Simulation summary

formula	symmetry	case	method	remark	result
gaseous Hf(iPr)(NMe2)3	-	name: tris(dimethylamido)(isopropyl)hafnium	PBE0-D3(BJ)//ωB97X-D3(BJ)	not checked against measurements; the ion is at best metastable	adiabatic electron affinity -0.56 eV; anion vertical detachment energy 0.37 eV
Nb₂O₅ (amorphous)	-	reaction Nb-O + H2S → Nb-SH + H-O of one molecule with one Nb-O bond, saddle-point configuration, one Nb–O bond (3.39 Å) picked for low saddle-point energy, attacked Nb bound to 5 O, leaving O shared by 2 Nb, angles of 113° and 134° with this bond	r²SCAN+rVV10	a learned potential made the glass; other bonds change too; the attacked bond doesn't fully break; a higher saddle may lie on the way	Bader charge of the attacked Nb 2.73 e; Bader charge of the leaving O -1.14 e; Bader charge of the molecule's S -0.32 e; Bader charge of the transferred H 0.35 e
amorphous multicomponent oxide with In, Ga and Zn cations in a mole ratio of 1:1:4	-	O atom (of a hydroxyl; neighbours Ga at 1.92 Å (which has 4 O), Zn at 2.11 Å (5 O), Zn at 2.19 Å (4 O); H at 0.987 Å; 0.99 Å from the defect) at interstitial H (charge -1; as a hydroxyl; nearest metals Ga at 2.5 Å, Zn at 2.6 Å, Zn at 2.6 Å, Zn at 2.9 Å and Ga at 2.9 Å)	r²SCAN	not checked against measurements; a learned potential made the glass; it may ionize in a larger cell; metals trap two of the electrons, and in HSE06 such forms are almost never as stable as charge +1; without the cell's charged background, about 0.2 eV higher per unit of positive charge; with the core hole its sign may differ	initial-state O 1s binding-energy shift (relative to its element's mean in the defect-free film) 1.06 eV; initial-state O 1s binding-energy shift (relative to the same atom without the defect) 0.59 eV
cubic calcium fluoride	-	Na_Ca center, overall spin moment 2 μB when the defect charge is +1, 1 μB when it is 0	r²SCAN	one charge would lose its carrier to a band; such values missed their lab check	effective phonon energy (charge +1, along the +1/0 configuration coordinate) 28 meV; relaxation energy (charge 0, from the geometry of charge +1) 2.16 eV; Huang Rhys factor (charge 0, from the geometry of charge +1) 58; effective phonon energy (charge 0, along the +1/0 configuration coordinate) 33 meV; emission width at 0 K (electron capture at charge +1) 0.60 eV
non-crystalline In-Zn oxide of metal composition In:Zn = 1:3	-	Zn atom (bonded to 4 O; 3.19 Å from the defect) at an O vacancy holding one H (charge -1; as H on metal; the missing O was bonded to 1 In and 3 Zn; nearest metals Zn at 1.3 Å, In at 2.0 Å, Zn at 2.1 Å, Zn at 2.3 Å and Zn at 3.1 Å)	r²SCAN	not checked against measurements; a learned potential made the glass; it may ionize in a larger cell; metals trap two of the electrons, and in HSE06 such forms are almost never as stable as charge +1; without the cell's charged background, about 0.2 eV higher per unit of positive charge; with the core hole its sign may differ	initial-state Zn 1s binding-energy shift (relative to its element's mean in the defect-free film) 0.01 eV; initial-state Zn 1s binding-energy shift (relative to the same atom without the defect) 0.05 eV
hexagonal lanthana	No. 164	Co_La center, charge -1, spin 3/2, about C3v symmetry, nucleus: O with 1 Co at 2.08 Å and 4 La at 2.33 to 3.24 Å, 2.08 Å from the atom with the most spin	HSE	-	net p spin on the atom (in its PAW sphere) 0.042 electrons
niobium trialuminide (NbAl₃)	No. 139	helium trapped by the aluminum vacancy, He at V_Al, lowest-energy of the inequivalent Al sites, CN = 4 Nb + 8 Al, E_f of V_Al included, μ_He from He gas, μ_Al from pure Al	r²SCAN	not checked against measurements	solution energy (without zero-point energy) 3.93 eV; solution energy (with zero-point energy) 4.00 eV
non-crystalline In-Zn oxide of metal composition In:Zn = 1:5	-	O atom (bonded to 4 Zn; 3.35 Å from the defect) at an O vacancy with one H 2.3 Å away (charge -1; as H on metal; the missing O was bonded to 1 In and 4 Zn; the metals nearest to the vacant site are Zn at 1.5 Å, Zn at 1.7 Å, Zn at 2.0 Å, Zn at 2.4 Å and In at 2.4 Å)	r²SCAN	not checked against measurements; a learned potential made the glass; it may ionize in a larger cell; metals trap two of the electrons, and in HSE06 such forms are almost never as stable as charge +1; without the cell's charged background, about 0.2 eV higher per unit of positive charge; with the core hole its sign may differ	initial-state O 1s binding-energy shift (relative to its element's mean in the defect-free film) -0.28 eV; initial-state O 1s binding-energy shift (relative to the same atom without the defect) -0.13 eV
monoclinic zirconium dioxide	No. 14	nearest-neighbor Ta_Zr–Oᵢ pair, charge -1, atom: Zr with 8 O at 2.05 to 2.40 Å, 2.3 Å from the defect	r²SCAN	-	Bader charge of Zr (ground state) 2.66 e; change in the Bader charge of Zr (from the perfect crystal) 0.00 e
adsorbed CF₃C(O)O on Ir(111) with preadsorbed F at 7.8 atoms/nm²	-	surface cell area 1.03 nm²	r²SCAN+rVV10//rev-vdW-DF2	the same calculation in rev-vdW-DF2 missed its lab check on clean surfaces	formation energy (against H2O(g), CH4(g), HF(g) and H2(g)) 3.59 eV; change in adsorption energy from the clean surface (positive if weaker) -0.25 eV
amorphous multicomponent oxide with In, Ga and Zn cations in a mole ratio of 2:1:3	-	O atom (neighbours Ga at 1.88 Å (which has 4 O), In at 2.18 Å (5 O), In at 2.25 Å (4 O), In at 2.34 Å (5 O); 2.6 Å from the defect) at an O vacancy (charge 0; the missing O was bonded to 3 In; nearest metals In at 1.9 Å, In at 2.0 Å, In at 2.6 Å, Ga at 2.7 Å and Ga at 3.2 Å)	LAK on r²SCAN geometries	such values missed their lab check; a learned potential made the glass	quadrupole coupling C_Q of ¹⁷O 2.95 MHz; field-gradient asymmetry η 0.59
HZO (HfZrO₄)	No. 7	S_O center, O position, neighbour shell 2 Hf + 2 Zr averaging 2.19 Å, spin moment 0 μB at q = +6, 1 μB at q = +5	DD-r²SCAN	it has rearranged away from the named sites; one charge is never the lowest (negative U); an unsure charge correction; a lower structure may be missing; such values missed their lab check	vertical emission energy if radiative (electron capture at charge +6) 1.35 eV; vertical photoionization energy (electron release from charge +5) 5.57 eV
amorphous multicomponent oxide with In, Ga and Zn cations in a mole ratio of 3:1:1	-	O atom (of a hydroxyl; neighbours In at 2.23 Å (which has 6 O), In at 2.24 Å (6 O), Zn at 2.34 Å (6 O); H at 0.974 Å; 0.97 Å from the defect) at interstitial H (charge +1; as a hydroxyl; nearest metals In at 2.4 Å, Zn at 2.5 Å, Zn at 2.6 Å, In at 2.6 Å and In at 2.6 Å)	HSE06 on r²SCAN geometries	such values missed their lab check; a learned potential made the glass	quadrupole coupling C_Q of ¹⁷O -5.77 MHz; field-gradient asymmetry η 0.19
rutile germania	-	nearest-neighbor Si_Ge–V_O pair, charge 0, C2v symmetry, local vibrational mode: the highest of 2, mainly a stretch of O-Si	HSE06 at r²SCAN's lattice	its lab check passed, but had no case like this	harmonic wavenumber 930 cm-1
the reaction SiH3N(CH3)2* → N(CH3)2* + SiH3* on Si-terminated TaSi2(10-12) precovered with 7.9 CH3 per nm²	-	1.53 nm² cell	rev-vdW-DF2	this method missed its lab check on clean surfaces' barriers; the layer has a lower arrangement that the search missed; the saddle has no imaginary mode on a rigid slab; the surface itself rearranges; the layer rearranges into a higher form than its reference, and a lower one may exist	energy of the transition state relative to the gas-phase reactant 0.95 eV
Ta₅N₆	No. 193	Cᵢ center, C kicks out one N and occupies its site, CH₄ and H₂ partial pressures of 1 bar each, neglecting compound formation	r²SCAN	not checked against measurements; the real crystal is probably full of vacancies, unlike this ideal one	log10 of the solubility in C atoms per host atom (100 °C) -59.5; log10 of the solubility in C atoms per host atom (400 °C) -30.9; log10 of the solubility in C atoms per host atom (800 °C) -17.4